D0a TaNi₃ (010)/tetragonal KGa₃ (112) by r²SCAN+rVV10 with HSE06 band edges (remark: this method failed a lab check: a barrier's change between two metals on one substrate) → electron barrier height 0.500 eV, hole barrier height 0.0197 eV
Fm-3m Ag(100) on Fm-3m NaCl(100) by r²SCAN+rVV10 with HSE06 band edges (remark: this method failed a lab check: a barrier's change between two metals on one substrate) → electron barrier height 2.41 eV, hole barrier height 4.27 eV; vs experimental value: Ag on NaCl: Schottky barrier for electrons = 4.3 eV (single crystal, evaporated Ag on cleaved face, from threshold wavelength only, internal photoemission)
orthorhombic TiGe₂ (010)/rhombohedral RbLaS₂ (0001) by r²SCAN+rVV10 with HSE06 band edges (remark: this method failed a lab check: a barrier's change between two metals on one substrate) → electron barrier height 3.08 eV, hole barrier height 0.352 eV
hexagonal NbN (101̄0)/cubic SiC₂N₄ (100) by r²SCAN+rVV10 with HSE06 band edges (remark: this method failed a lab check: a barrier's change between two metals on one substrate) → electron barrier height 3.80 eV, hole barrier height 1.76 eV
Ta in contact with InGaAs₂ (110) by r²SCAN with HSE06 band edges (remark: this method failed a lab check: a barrier's change between two contacts on one III–V crystal; this method failed a lab check: a barrier's change between two nitrides or other such compounds on Si or Ge) → electron barrier height 0.0992 eV, hole barrier height 0.420 eV
Re in contact with GaAs (110) by r²SCAN with HSE06 band edges (remark: this method failed a lab check: a barrier's change between two contacts on one III–V crystal; this method failed a lab check: a barrier's change between two nitrides or other such compounds on Si or Ge) → electron barrier height 0.387 eV, hole barrier height 0.838 eV; vs experimental value: Re on GaAs: Schottky barrier for electrons = 0.87 eV (film, 1e+16 carriers per cm³, MOCVD-grown GaAs, metal deposited in UHV, I-V)
Au on ZnSe(001) by r²SCAN with HSE06 band edges (remark: this method failed a lab check: a barrier's change between two contacts on one III–V crystal; this method failed a lab check: a barrier's change between two nitrides or other such compounds on Si or Ge) → electron barrier height 1.17 eV, hole barrier height 1.12 eV; vs experimental value: Au on ZnSe: Schottky barrier for electrons = 1.36 eV (300 K, vacuum cleaved, photoresponse), Schottky barrier for holes = 1.34 eV (interface Fermi level relative to valence-band maximum)
Na in contact with GaAs (001) by r²SCAN with HSE06 band edges (remark: this method failed a lab check: a barrier's change between two contacts on one III–V crystal; this method failed a lab check: a barrier's change between two nitrides or other such compounds on Si or Ge) → electron barrier height 0.475 eV, hole barrier height 0.751 eV
cubic VH₂ (111)/cubic GaAs (111)B by r²SCAN+rVV10 with HSE06 band edges (remark: this method failed a lab check: a barrier's change between two metals on one substrate) → electron barrier height 1.10 eV, hole barrier height 0.207 eV
W in contact with CdS (101̄0) by r²SCAN with HSE06 band edges (remark: this method failed a lab check: a barrier's change between two contacts on one III–V crystal; this method failed a lab check: a barrier's change between two nitrides or other such compounds on Si or Ge) → electron barrier height -0.164 eV, hole barrier height 2.33 eV
Tm in contact with InGaAs₂ (110) by r²SCAN with HSE06 band edges (remark: this method failed a lab check: a barrier's change between two contacts on one III–V crystal; this method failed a lab check: a barrier's change between two nitrides or other such compounds on Si or Ge; 4f levels left out) → electron barrier height -0.315 eV, hole barrier height 0.834 eV
Pm-3m HoHg(110) on I-42d CuAlTe2(110) by r²SCAN+rVV10 with HSE06 band edges (remark: this method failed a lab check: a barrier's change between two metals on one substrate; 4f levels left out) → electron barrier height 1.18 eV, hole barrier height 0.930 eV